We ran BEEF-vdW on Li2Ba2AsBi (No. 51) (remark: doubtful: it includes the strain energy of another functional's geometry) and found that its energy difference ΔE with respect to the P-6m2 ordered configuration is 1.080 meV per atom.

We ran HISS on AgAuIn4 (No. 38) (remark: doubtful: it includes the strain energy of another functional's geometry) and found that its energy difference ΔE with respect to the P-6m2 ordered configuration is -2.029 meV per atom.